Computed values

Crystal & Symmetry & Theory & Result \\
\hline
Al$_2$Zn$_2$La & P4/nmm & r²SCAN & average QTAIM charge of La 1.40 e; average QTAIM charge of Zn -1.32 e; average QTAIM charge of Al 0.61 e \\
SnGa$_2$K$_2$ & I4/mmm & r²SCAN & average QTAIM charge of K 0.71 e; average QTAIM charge of Ga -0.27 e; average QTAIM charge of Sn -0.87 e \\
Nb$_2$Ta & Cmmm & r²SCAN & average QTAIM charge of Ta -0.12 e; average QTAIM charge of Nb 0.06 e \\
Cu$_3$Y$_7$ & P6$_3$mc & r²SCAN & average QTAIM charge of Y 1.01 e; average QTAIM charge of Cu -2.35 e \\
Au$_2$Cu$_3$Sc$_4$ & C2/m & r²SCAN & average QTAIM charge of Sc 1.56 e; average QTAIM charge of Cu -0.87 e; average QTAIM charge of Au -1.81 e \\
SnCaNaK & F$\bar{4}$3m & r²SCAN & average QTAIM charge of K 0.63 e; average QTAIM charge of Na 0.76 e; average QTAIM charge of Ca 1.28 e; average QTAIM charge of Sn -2.67 e \\
Zr$_2$CrBa$_3$O$_9$ & C2/m & r2SCAN+U & average QTAIM charge of Ba 1.57 e; average QTAIM charge of Cr 2.10 e; average QTAIM charge of Zr 2.61 e; average QTAIM charge of O -1.34 e \\
Al$_3$NiLa$_3$Ge$_2$ & P$\bar{6}$2m & r²SCAN & average QTAIM charge of La 1.34 e; average QTAIM charge of Ni -1.48 e; average QTAIM charge of Al 0.25 e; average QTAIM charge of Ge -1.65 e \\
Cs$_2$SiP$_2$ & Ibam & r2SCAN+rVV10 & average QTAIM charge of Cs 0.74 e; average QTAIM charge of Si 1.92 e; average QTAIM charge of P -1.70 e \\
La$_4$Sb$_2$Te & I$\bar{4}$2d & r2SCAN+rVV10 & average QTAIM charge of La 1.27 e; average QTAIM charge of Sb -1.79 e; average QTAIM charge of Te -1.52 e \\
Ti$_5$GaSe$_8$ & P1 & r²SCAN & average QTAIM charge of Ga 0.61 e; average QTAIM charge of Ti 1.58 e; average QTAIM charge of Se -1.06 e \\
HgNpO$_8$Te$_2$ & C2/m & r2SCAN+rVV10 & average QTAIM charge of Hg 1.13 e; average QTAIM charge of Np 2.88 e; average QTAIM charge of Te 2.42 e; average QTAIM charge of O -1.11 e \\